Simulation summary

r2SCAN+rVV10 run on Rb2HgZn2GeTe6 [No. 15] finished: calculated density = 5.31 g/cc, E_hull (compound itself excluded from the hull) = 26 meV per atom, cohesive energy per atom = 2.65 eV/atom
r²SCAN run on arsenic(III) selenide (As2Se3) [No. 63] finished: calculated density = 4.44 g/cc, E_hull (compound itself excluded from the hull) = 63 meV per atom, cohesive energy per atom = 2.74 eV/atom [expt.: As2Se3 (amorphous): density 4.65 g/cm³; As2Se3 (phase not stated): cohesive energy 2.93 eV per atom (heats of formation)]
r²SCAN run on BeMoTe [No. 63] finished: calculated density = 7.26 g/cc, E_hull (compound itself excluded from the hull) = 224 meV per atom, cohesive energy per atom = 4.01 eV/atom, DOS(E_F) = 0.41 per eV per atom
r2SCAN+rVV10 run on bismuth oxysulphide (Bi2O2S) [No. 58] finished: calculated density = 9.09 g/cc, E_hull (compound itself excluded from the hull) = -45 meV per atom, cohesive energy per atom = 3.89 eV/atom